Calculated properties

According to MACE-MPA-0 (machine-learned potential), GaNiZr4 in P4/mcc, no. 124 has a V/N of 20 A^3/atom.
According to r2SCAN+D3(BJ), a Te dopant on a Bi site in AsBiCs2Sr2 in P4mm, no. 99 (1 in 4) has a substitutional energy of -0.6 eV.
At the HSE06 level, a (010) slab of Ge3Mo2Si in Cm, no. 8 (4.9 Å film) (remark: doubtful: it includes the strain energy of another functional's geometry) shows a surface formation energy of 2.2 J/m2.
According to PBEsol, Au2Sn3 in R-3c, no. 167 has a B0 of 74 GPa.
According to PBEsol, a (100) slab of CaCu4Mg2 in I4/mmm, no. 139 (6.6 Å film) has a vacuum work function of 4.2 eV.
According to HISS, BaAgAl3 in I4mm has a density of states N(E) averaged over approximately EF ± 0.4 eV of 0.367 states/eV per atom.
According to r2SCAN, a (100) slab of Nb2Se in C2/m, no. 12 (13.9 Å film) has a surface formation energy of 1.0 J/m2.
According to HSE06, a neutral As-site vacancy in AsPSc2 in R-3m, no. 166 (28-atom cell, from the pure elements) (remark: doubtful: it includes the strain energy of another functional's geometry) has a defect formation energy of 3.1 eV.
At the PBEsol level, an Au dopant on a Mn site in tau-AlMn in P4/mmm, no. 123 (1 in 16) shows a substitutional energy of 0.0 eV.
At the PBEsol+DMFT level, Cu2GaMnSe4 in I-42m, no. 121 shows a long-time d-shell moment in the paramagnet (maximum over sites) of 4.231 μ_B and a max. instantaneous d moment of 4.307 μ_B.
According to PBEsol, the (100) surface of CaMgSi2P4 in I-4 (6.3 Å film) has a mean NN distance of 2.329 Å, a slab thickness d between the centres of the outermost atoms of 6.220 Å and a minimum nearest-neighbour distance of 2.170 Å.
At the r2SCAN+D3(BJ) level, a Ti dopant on a Sc site in GeO6ScTa in P42nm, no. 102 (1 in 4) shows a substitutional energy of 1.6 eV.
At the r2SCAN level, the (001) surface of TaRh in Pmma (4.8 Å film) shows a density of states N(E) averaged over approximately EF ± 0.4 eV of 1.073 states/eV per atom.
At the r2SCAN level, a neutral S-site vacancy (6-fold site) in AgInS2 in R3m, no. 160 (28-atom cell) shows a mean outward relaxation of the nearest neighbours around the defect of -0.293 Å and a greatest distance moved by any host atom of 0.719 Å.
At the SG4 level, InGaAs2 in Amm2 shows a density of states N(E) averaged over approximately EF ± 0.4 eV of 0.349 states/eV per atom.
According to PBEsol, a (11-20) slab of CSY2 in P63/mmc, no. 194 (3.7 Å film) has a valence band maximum below the vacuum level of 3.1 eV.
According to rVV10, a Hf dopant on a Ga site (site 2 of 2) in gamma-GaSe in R3m, no. 160 (1 in 14) (remark: doubtful: this method may have relaxed the cell to another structure than the given one) has a substitutional energy of 0.8 eV.
According to r2SCAN, a Mg dopant on an Ag site in AgBaS2ScSe in Cmcm, no. 63 (1 in 6) (remark: doubtful) has a substitutional energy of -1.4 eV.
According to optPBE-vdW, a neutral Cu-site vacancy in Ag4CuIn in P4/mmm, no. 123 (24-atom cell, from the pure elements) (remark: doubtful: it includes the strain energy of another functional's geometry) has a defect formation energy of 0.2 eV.
According to HSE12s, the (010) surface of Y5HfN6 in C2/m (15.2 Å film) (remark: doubtful: it includes the strain energy of another functional's geometry) has a surface formation energy of 2.2 J/m2.
According to LDA, neutral antisite Te on the Cd sublattice (site 4 of 6) in Cd2STe in P3m1, no. 156 (36-atom cell, from the pure elements) (remark: doubtful: it includes the strain energy of another functional's geometry) has a defect formation energy of 1.9 eV.
According to SevenNet-l3i5 (machine-learned potential), the (001) surface of YSc2Te4 in C2/m (19.2 Å film) has a surface formation energy of 0.8 J/m2.
According to PBEsol, a W dopant on an Ag site in gamma-CuTi-type AgTi (1 in 16) has a density of states N(E) averaged over approximately EF ± 0.4 eV of 0.650 states/eV per atom.
At the SG4 level, a Sc dopant on a Zr site (site 1 of 2) in Hf3N8TaZr4 in R-3m, no. 166 (1 in 8) shows a density of states N(E) averaged over approximately EF ± 0.4 eV of 0.312 states/eV per atom.